First-principles data

formula; symmetry; case; theory; remark; result
a-InGaZnO (In:Ga:Zn = 1:1:2); -; Zn atom (bonded to 5 O at 1.97 to 2.38 Å), pristine, quenched model 5; LAK on r2SCAN geometries; "such values missed their lab check; a learned potential made the glass"; quadrupole coupling C_Q of ⁶⁷Zn -12.0 MHz
gaseous SiHCl3; -; name: trichlorosilane (TCS); binary-encounter-Bethe (BEB) theory on Hartree-Fock orbitals with an ωB97M-V threshold; not checked against measurements; "total electron-impact ionization cross section at 100 eV 11.3 Å²; total electron-impact ionization cross section at 200 eV 8.76 Å²; total electron-impact ionization cross section at 500 eV 5.01 Å²; total electron-impact ionization cross section at 1000 eV 3.00 Å²"
Re on W's site beside O on Se's site in free-standing monolayer 2H-WSe2; -; -; HSE; "a hybrid suits the metal reservoir poorly; a lower bound, as the guest's own compounds aren't counted; not checked against measurements"; "formation energy when neutral (W-rich, with Re from hcp Re and O from O2 gas) -0.70 eV; formation energy when neutral (Se-rich, with Re from hcp Re and O from O2 gas) -1.68 eV"
the aqueous cleavage of the Ge-O bond of GeH(GeH3)2-OH (a cluster model of germanium) by HF2⁻; -; 3 further explicit waters, etchant at 1 mol/L, associative path; r2SCAN-D4/SMD//B3LYP-D4; "this method missed its lab check; the change with temperature is unreliable"; log10 of the Eyring rate per bond in s⁻¹ (80 °C, 1 mol/L of etchant) 5.4
p(2×2) asymmetric-dimer reconstruction of clean Ge(100); -; "F atom (bonded to Ge of the surface; F-surface Ge 1.77 Å) of reacted XeF2 (split into Xe (with no bond to the surface) and 2 × F (on Ge)), adsorbed at a surface density of 0.78 × 10¹⁴ per cm²"; HSE06 ΔSCF on r2SCAN+rVV10 geometries; "not checked against measurements; other products may be lower"; core-level F 1s binding-energy shift (relative to F bonded to Xe in gaseous XeF2) -2.87 eV
the reaction Co(CH3NC(CH3)NCH2)(Me-amd)* → Co(Me-amd)* + CH3NC(CH3)NCH2* on Co/Si-terminated CoSi(100); -; Me-amd: N,N'-dimethylacetamidinate; optB88-vdW//rev-vdW-DF2; this method puts whole depositions too far uphill; reaction energy (each species adsorbed separately) -0.03 eV
Cu_i in amorphous Ru50Ti50; -; inserted into the largest voids, then relaxed, average over sites; RPBE on r2SCAN geometries; "not checked against measurements; a learned potential made the glass; the glass settled further at some sites"; solution energy (against bulk Cu) 0.33 eV
the gas-phase reaction LaCl3(AsH3) → LaCl3 + AsH3; -; -; CCSD(T)//PBE0-D3(BJ); not checked against measurements; bond dissociation enthalpy at 298 K 57.1 kJ/mol
the gas-phase abstraction IrH(CO)4 + H → Ir(CO)4 + H2; -; -; PBE0-D3(BJ)//ωB97X-D3(BJ); "the same calculation in ωB97M-V missed its lab check on activation energies; strong spin-orbit coupling is left out"; activation enthalpy at 298 K (from separated reactants, doublet path) -4.3 kJ/mol
Ge-substituted Pca2₁ Hf0.25Zr0.75O2, 3.12% of cation sites; -; unstressed, disorder represented by a single Zr24Hf7GeO64 quasirandom cell; HSE; -; "mean static permittivity (at fixed strain) 24.4; static permittivity along the long axis a (at fixed strain) 20.3; static permittivity along b (at fixed strain) 26.8; static permittivity along the polar axis c (at fixed strain) 26.3"
bare amorphous Al2O3; -; "reaction O-[C4H12NSi]* + MoO2Cl2 → O-MoOCl2(O[C4H12NSi])* at a full inhibitor layer of (dimethylamino)trimethylsilane (bound by SiMe3(NMe2) → SiC4H12N* + CH3*; 0.9 per nm²), 1.11 nm² cell"; r2SCAN+rVV10; "an unconfirmed saddle; one patch of a glass that a learned potential made"; "Bader charge of the reacting Si atom at the transition state 3.05 e; Bader charge of the reacting Mo atom at the transition state 2.60 e"
P42/nmc tetragonal ZrO2, Mg on 6.25% of cation sites, compensating O vacancies on 3.12% of O sites; -; εxx = εyy = -2% referred to the polar phase's (001) plane, this phase's own lowest-energy orientation, one SQS realization, Zr30Mg2O62; r2SCAN+rVV10; -; "volume per cation site 33.02 Å³; mean in-plane stress (positive if tensile) -3.0 GPa"
bond scission in SiBrI* yielding SiBr* + I* on hexagonal MoSi2(10-11) terminated by Si atoms; -; -; harmonic transition-state theory on r2SCAN+rVV10//rev-vdW-DF2; "the same calculation in rev-vdW-DF2 missed its lab check on barriers; the surface itself rearranges; the saddle has no imaginary mode on a rigid slab; the barrier may be too low, as DFT didn't follow the whole path"; "log10 of the forward rate constant in s⁻¹ (200 °C) 9.7; log10 of the forward rate constant in s⁻¹ (300 °C) 10.3; log10 of the forward rate constant in s⁻¹ (400 °C) 10.6; log10 of the backward rate constant in s⁻¹ (300 °C, per site at unit coverages) 4.2"
clean m-HfO2(-111); -; one impact of a neutral 25 eV H atom, target at 0 K, bombarded at normal incidence, line of incidence 0.80 Å from O (1.2 Å below the surface) and 1.59 Å from Hf (1.2 Å below), depth zero at the highest host atom, negative on the vacuum side; r2SCAN molecular dynamics; one trajectory, not a mean; distance from the projectile to its nearest atom (at 31.6 fs) 3.35 Å
α-AlF3; R-3c; Ta at an interstitial site (Ta_i); r²SCAN; this charge state isn't settled; Bader charge of the Ta atom (defect charge +3) 2.29 e
added fluorine atom in amorphous TaN; -; in one cell, at the highest saddle of the easiest endless path, with nearby atoms Ta 2.07, N 2.21, N 2.22, N 2.22, Ta 2.22 Å away; r²SCAN; a learned potential made the glass; "imaginary vibrational frequency of F in the fixed host (lowest of three modes) 171 cm⁻¹; vibrational frequency of F in the fixed host (middle of three modes) 456 cm⁻¹; vibrational frequency of F in the fixed host (highest of three modes) 518 cm⁻¹"
otherwise clean Si(001)-2×1, with its top two layers of Ge; -; reaction H* + H* → H2(g) (recombinative desorption) at neighbouring atoms of two dimers in one row (Ge-H and Ge-H), 2.36 nm² cell; transition-state theory on r2SCAN+rVV10; "this method missed its lab check on barriers; the reference surface relaxed to a lower form"; "log10 of the rate constant of crossing the barrier in s⁻¹ (400 °C) 3.3; log10 of the rate constant of crossing the barrier in s⁻¹ (600 °C) 5.6; log10 of the rate constant of crossing the barrier in s⁻¹ (800 °C) 7.0; log10 of the rate constant of crossing the barrier in s⁻¹ (1000 °C) 8.0"
SiC; P6_3mc; silicon vacancy in the silicon core of the 90° basal Shockley partial dislocation, 4H polytype, Burgers vector 1/3⟨1-100⟩, line along ⟨11-20⟩, glide plane (0001), core structure: glide set, with the double-period reconstruction, one defect per 12.3 Å of line; r²SCAN; a neighbour fills the vacancy at the core or in the bulk; distance of its best site from the core's centre (charge +1) 0.7 Å
the reaction CH3C(O)NC* → CH2C(O)NC* + H* on Ru(10-15); -; -; harmonic transition-state theory on r2SCAN+rVV10//rev-vdW-DF2; the same calculation in rev-vdW-DF2 missed its lab check on barriers; "log10 of the forward rate constant in s⁻¹ (200 °C) 10.2; log10 of the forward rate constant in s⁻¹ (300 °C) 10.6; log10 of the forward rate constant in s⁻¹ (400 °C) 10.9; log10 of the backward rate constant in s⁻¹ (300 °C, per site at unit coverages) 6.8"
the reaction cyclo[CH(SiH)CHCHCHCH]* → (Cp)* + SiH* on Si-terminated IrSi(011) (axes b < a < c); -; -; harmonic transition-state theory on rev-vdW-DF2; "this method missed its lab check on barriers; the saddle has no imaginary mode on a rigid slab"; "log10 of the forward rate constant in s⁻¹ (200 °C) 8.1; log10 of the forward rate constant in s⁻¹ (300 °C) 9.0; log10 of the forward rate constant in s⁻¹ (400 °C) 9.6; log10 of the backward rate constant in s⁻¹ (300 °C, per site at unit coverages) 11.5"
Pca2₁ HfO2 with 3.12% Be on cation sites, compensated by vacancies on 1.56% of O sites; -; 0 GPa, one Hf31BeO63 quasirandom supercell, spatially uniform +P to −P switching, tetragonal pathway; r2SCAN+rVV10; "not checked against measurements; the tetragonal structure is distorted"; "switching barrier 57.6 meV per formula unit; energy of the reversed state relative to the start, with the dopants left in place 6.5 meV per formula unit; spontaneous polarization (half the charge switched along c) 50.5 μC/cm²"
O2* on O-precovered Ir(111), 5.8 O nm⁻²; -; supercell area of 1.03 nm²; rev-vdW-DF2; this method missed its lab check on clean surfaces; "adsorption energy (negative if bound) -1.35 eV; change in adsorption energy from the clean surface (positive if weaker) 0.24 eV"
deprotonation of [Ga(C2H3O2)(H2O)5]²⁺ in water to give [Ga(C2H3O2)(OH)(H2O)4]⁺ and H⁺; -; ligand, in any protonation state: acetate; r2SCAN-D4/SMD//B3LYP-D4 with 12 explicit outer waters; "the same calculation in ωB97M-V/SMD missed its lab check; the method's mean absolute error on like measurements is 2.6 log units; a structure keeps a stray imaginary mode"; pKa at 25 °C 3.0
cluster of 5 Rh atoms on the bare TiN(100) surface; -; lowest-energy structure found, unreacted with the surface; r2SCAN+rVV10; this method missed its lab check; "binding energy per atom against isolated adatoms (positive if bound) 0.77 eV; energy to detach one atom as an isolated adatom 1.56 eV; energy per atom relative to the bulk metal 1.25 eV; binding energy per atom against free atoms (positive if bound) 4.54 eV; energy to split into adsorbed clusters of 3 and 2 atoms 1.76 eV"
an isolated pair of neutral N and Ba atoms; -; lowest electronic state found, classical scattering by the repulsive part of the potential, by centre-of-mass energy; scalar-relativistic MP2; not checked against measurements; "momentum-transfer cross section (at 100 eV) 3.09 Å²; momentum-transfer cross section (at 300 eV) 1.84 Å²; momentum-transfer cross section (at 1000 eV) 0.875 Å²"
a-InGaZnO (In:Ga:Zn = 4:1:1); -; "In atom (bonded to 7 O; to 6 O without the defect; 2.88 Å from the defect) at interstitial H (charge -1; as a hydroxyl; nearest metals In at 2.4 Å, In at 2.5 Å, In at 2.8 Å, In at 2.9 Å and In at 2.9 Å)"; r²SCAN; "not checked against measurements; a learned potential made the glass; it may ionize in a larger cell; metals trap two of the electrons, and in HSE06 such forms are almost never as stable as charge +1; includes a lasting rearrangement of the glass; without the cell's charged background, about 0.2 eV higher per unit of positive charge; with the core hole its sign may differ"; "initial-state In 1s binding-energy shift (relative to its element's mean in the defect-free film) 0.00 eV; initial-state In 1s binding-energy shift (relative to the same atom without the defect) 0.34 eV"
gas-phase reaction Hf(CH3O)(MeCp)2(CH3) + cyclo[NHSiH2NHSiH2] → Hf(cyclo[NSiH2NHSiH2])(MeCp)2(CH3) + CH3OH; -; "second reactant: a molecular model of a silazane ring of two Si; surface modeled: silicon nitride"; PW6B95-D3(BJ)//ωB97X-D3(BJ); "not checked against measurements; a structure keeps a stray imaginary mode; part of the path wasn't followed, so the barrier may be higher"; activation enthalpy at 298 K (from separated reactants, singlet path) 40.0 kJ/mol
gaseous VMe4; -; name: tetramethylvanadium; binary-encounter-Bethe (BEB) theory on Hartree-Fock orbitals with an ωB97M-V threshold; "not checked against measurements; Hartree-Fock's electronic state may differ from DFT's"; "total electron-impact ionization cross section at 8 eV 0.0587 Å²; total electron-impact ionization cross section at 10 eV 0.274 Å²; total electron-impact ionization cross section at 12 eV 0.678 Å²; total electron-impact ionization cross section at 15 eV 1.97 Å²; total electron-impact ionization cross section at 20 eV 5.74 Å²; total electron-impact ionization cross section at 30 eV 10.8 Å²"
Rh3In2S2 shandite; -; crystal structure from r2SCAN; HSE; -; mean Fermi velocity 5.03 ×10⁵ m/s
gas-phase reaction Zr(OMe)3(OiPr) → ZrH(OMe)3 + Me2CO; -; -; transition-state theory on ωB97M(2)//ωB97M-V; "not checked against measurements; the saddle lies below the separated products"; "log10 of the high-pressure rate constant in s⁻¹ (200 °C) -8.1; log10 of the high-pressure rate constant in s⁻¹ (300 °C) -4.4; log10 of the high-pressure rate constant in s⁻¹ (400 °C) -1.8"
aluminum nitride (AlN); -; Bi atom occupying an Al lattice site, charge state +2; HSE; from a small supercell, whose images affect the defect strongly; "distance from Bi to N (the 3 nearest N) 2.07 Å; stretching force constant between Bi and N (the 3 nearest N) 15.8 eV/Å²; distance from Bi to N (the 4th nearest N) 2.10 Å; stretching force constant between Bi and N (the 4th nearest N) 13.6 eV/Å²"
O at an interstitial site in amorphous In-Ga-Zn oxide (In:Ga:Zn = 3:1:1 at. ratio); -; at a site where it rests at charge 0 as a peroxide ion, with O bonded to In at 2.16 Å, In at 2.26 Å, In at 2.42 Å, and O bonded to In at 2.23 Å, In at 2.30 Å, In at 2.35 Å; DD-PBE0; "a learned potential made the glass; not checked against measurements, and a related check on crystals missed; a single hole may be bound too weakly; one site in one model"; "transition level below conduction band (0/-1) 0.36 eV; transition level below conduction band (-1/-2) 1.15 eV; transition level above valence band (0/-1) 2.72 eV; transition level above valence band (-1/-2) 1.92 eV"